Simulation summary

| formula | symmetry | case | functional | theoretical band gap [eV] |
|---|---|---|---|---|
| Nb$_7$O$_8$ | No. 65 | - | r2SCANh | 0.00 |
| CaB$_2$O$_4$ | No. 4 | start: r²SCAN | GW (G₀W₀@r2SCAN) | 9.84 |
| Ca$_2$GaPN$_4$ | No. 82 | - | DFT-r2SCAN | 4.30 |
| Y$_2$CrMnC$_4$ | No. 31 | - | DFT-r2SCAN | 0.00 |
| ReRu | No. 187 | - | DFT-r2SCAN | 0.00 |
| SrLa2MnAl2O9 | I4/mmm | - | DFT-HSE06 | 1.77 |
| La$_2$BiS | No. 194 | - | DFT-r2SCAN | 0.00 |
| Th$_2$TaOs$_5$O$_2$ | No. 139 | - | DFT-r2SCAN | 0.00 |
| Y$_3$MgSn$_2$ | No. 115 | - | DFT-r2SCAN | 0.00 |
| Cd6BeCoCr16S32 | P3m1 | - | DFT-HSE06 | 1.85 |
| BaBeO$_2$ | No. 64 | - | DFT-HSE06 | 5.53 |
| ZnAlPO | No. 129 | - | r2SCAN+rVV10 | 0.69 |